potassium beryllium sulfide (K2BeS2) (Ibam) by DFT-r2SCAN → calculated lowest direct bandgap 4.05 eV
thallium silver rhodium fluoride (TlAg2RhF6) (R-3) by DFT-HSE06 → calculated lowest direct bandgap 3.87 eV, calculated energy gap including spin-orbit interaction 3.42 eV, calculated SOC-corrected minimum direct gap 3.78 eV
Mn(NH2SO3)2·4H2O (P21/c) by DFT-HSE06 → calculated lowest direct bandgap 5.65 eV
CaB2S4 (Pbcn) by DFT-HSE06 → calculated lowest direct bandgap 3.02 eV, calculated energy gap including spin-orbit interaction 3.02 eV
K2NaPaO4 (P2/m) by DFT-HSE06 → calculated lowest direct bandgap 5.12 eV, calculated energy gap including spin-orbit interaction 4.91 eV, calculated SOC-corrected minimum direct gap 4.97 eV
HgZn(SeCN)4 (I-4) by DFT-HSE06 → calculated lowest direct bandgap 3.65 eV, calculated energy gap including spin-orbit interaction 3.28 eV, calculated SOC-corrected minimum direct gap 3.63 eV
Ra2GdNbO6 (Fm-3m) by DFT-HSE06 → calculated lowest direct bandgap 4.43 eV, calculated energy gap including spin-orbit interaction 4.35 eV
sodium strontium bismuth oxide (NaSr2BiO) (P4/mmm) by DFT-HSE06 → calculated lowest direct bandgap 0.89 eV, calculated energy gap including spin-orbit interaction 0.40 eV, calculated SOC-corrected minimum direct gap 0.40 eV
Pb5Bi2S8 (P-3m1) by r2SCAN+rVV10 → calculated lowest direct bandgap 0.73 eV, calculated energy gap including spin-orbit interaction 0.32 eV
rubidium terbium erbium telluride (Rb2TbErTe4) (P2/m) by r2SCAN+rVV10 (remark: 4f levels left out) → calculated lowest direct bandgap 1.57 eV
Gd2(CO3)3 (I213) by DFT-r2SCAN → calculated lowest direct bandgap 4.86 eV
rubidium chromium fluoride (Rb2CrF8) (C2/m) by DFT-HSE06 → calculated lowest direct bandgap 2.24 eV